Computed values

When the reaction Hf(CH3)4* → Hf vacancy + Hf(CH3)4(g) at a top Hf atom (originally bonded to 5 F and 1 O) on amorphous HfO2 with 6.7 F per nm² (1.19 nm² cell) is calculated with HSE06-D3(BJ)//r2SCAN+rVV10 (remark: not checked against measurements; a state may be metastable; one patch of a glass that a learned potential made; the surface is metastable, as it has a lower form), the E_des(etch product) is 2.85 eV.
When the reaction AlBr* + 2 F* → Al vacancy + AlF2Br(g) at a top Al atom (originally bonded to 3 O and 3 F) on fluorinated (0001)-oriented alpha-phase Al2O3, fluorine areal density 15.3×10¹⁴ cm⁻² (A = 1.37 nm² per surface cell) is calculated with RPBE//r2SCAN+rVV10 (remark: not checked against measurements), the E_des(etch product) is 1.02 eV.
When the reaction Hf(CH3)3* + F* → HfF(CH3)3(g) at the added Hf atom (originally bonded to 6 F) on HfF4(100) carrying one additional HfF4 formula unit (A = 1.52 nm² per surface cell) is calculated with r2SCAN+rVV10 (remark: not checked against measurements), the E_des(etch product) is 1.79 eV.
We ran RPBE//r2SCAN+rVV10 on the reaction Mg(CH3CN)2* + 2 Cl* → Mg vacancy + MgCl2(CH3CN)2(g) at a top Mg atom (originally bonded to 5 Cl) on MgCl2(10-14) (A = 1.56 nm² per surface cell) (remark: not checked against measurements; a state may be metastable) and found that its E_des(etch product) is 0.89 eV.
We ran RPBE//r2SCAN+rVV10 on the reaction Zn(NH2)* + F* → Zn vacancy + ZnF(NH2)(g) at a top Zn atom (originally bonded to 4 F and 1 O) on fluorinated wz-ZnO(10-10), 11.9 F nm⁻² (A = 1.34 nm² per surface cell) (remark: not checked against measurements; the surface is metastable, as it has a lower form) and found that its E_des(etch product) is 1.84 eV.
We ran ωB97M-V//r2SCAN+rVV10 on the reaction Zr(hfac)* + 3 F* → ZrF3(hfac)(g) at the added Zr atom (originally bonded to 6 F) on β-ZrF4(100) plus one ZrF4 formula unit (A = 1.54 nm² per surface cell) (remark: not checked against measurements) and found that its E_des(etch product) is 2.52 eV.
When the reaction InCl3(py)* + 3 H* (on O) → In vacancy holding 3 H + InCl3(py)(g) (py = pyridine) at a top In atom (originally bonded to 5 O) on clean In2O3(111) slab with the bixbyite structure (A = 1.78 nm² per surface cell) is calculated with ωB97M-V//r2SCAN+rVV10 (remark: not checked against measurements; a state may be metastable; the last uptake includes an O atom's return to its site), the E_des(etch product) is 2.76 eV.
We ran r2SCAN+rVV10 on the reaction AlCl2* + F* → AlFCl2(g) at the added Al atom (originally bonded to 5 F) on defective α-AlF3(01-12) surface with one AlF3 added as an ad-unit (A = 1.92 nm² per surface cell) (remark: not checked against measurements; a state may be metastable) and found that its E_des(etch product) is 3.17 eV.
We ran HSE06-D3(BJ)//r2SCAN+rVV10 on the reaction Hf(HCOO)* + 3 F* → HfF3(HCOO)(g) at the added Hf atom (originally bonded to 6 F) on HfF4(100) with one added HfF4 unit (1.52 nm² cell) (remark: not checked against measurements) and found that its E_des(etch product) is 2.37 eV.
We ran rev-vdW-DF2//r2SCAN+rVV10 on the reaction Sc(PMe3)* + 3 F* → Sc vacancy + ScF3(PMe3)(g) at a top Sc atom (originally bonded to 5 F) on ScF3(100) at its fivefold site (1.62 nm² cell) (remark: not checked against measurements; the vacancy's form may be peculiar to r2SCAN+rVV10) and found that its E_des(etch product) is 5.26 eV.
We ran r2SCAN+rVV10 on the reaction Zn(PMe3)2* + 2 Cl* → Zn vacancy + ZnCl2(PMe3)2(g) at a top Zn atom (originally bonded to 4 Cl) on (100) surface of δ-ZnCl2 (A = 1.82 nm² per surface cell) (remark: not checked against measurements; a state may be metastable) and found that its E_des(etch product) is 2.18 eV.
We ran ωB97M-V//r2SCAN+rVV10 on the reaction AlH* + 2 F* → Al vacancy + AlHF2(g) at a top Al atom (originally bonded to 4 F and 2 O) on non-crystalline AlOF (rebuilt surface geometry, in-plane cell area 1.39 nm²) (remark: not checked against measurements; one site of one small amorphous model) and found that its E_des(etch product) is 5.03 eV.
When the reaction GaBr2* + F* → Ga vacancy + GaFBr2(g) at a top Ga atom (originally bonded to 3 F and 2 O) on (010) surface of fluorinated β-Ga2O3, 11.6 F atoms/nm² (A = 1.37 nm² per surface cell) is calculated with RPBE//r2SCAN+rVV10 (remark: not checked against measurements; a state may be metastable; the surface is metastable, as it has a lower form), the E_des(etch product) is 1.43 eV.
We ran HSE06-D3(BJ)//r2SCAN+rVV10 on the reaction La(NH3)* + 3 Cl* → La vacancy + LaCl3(NH3)(g) at a top La atom (originally bonded to 8 Cl) on LaCl3(10-10) (A = 1.96 nm² per surface cell) (remark: not checked against measurements) and found that its E_des(etch product) is 5.05 eV.
When the reaction Hf(OCH3)2* + 2 F* → Hf vacancy + HfF2(OCH3)2(g) at a top Hf atom (originally bonded to already come out onto the surface, 6.3 Å from its site, and has 6 F) on fluorinated monoclinic HfO2(-111) surface at a F coverage of 18.3 nm⁻² (rebuilt surface geometry, in-plane cell area 1.31 nm²) is calculated with HSE06-D3(BJ)//r2SCAN+rVV10 (remark: not checked against measurements; includes a rearrangement of the surface; the surface has many rebuilt forms, and lower ones may exist; the surface is metastable, as it has a lower form), the E_des(etch product) is 3.14 eV.